Computed values

r2SCAN gives an Ag dopant on a Pt site (AgPt) in Mo5RuPtAl (space group #25) (sublattice concentration 1/4) a substitution energy E_sub of 2.2 eV.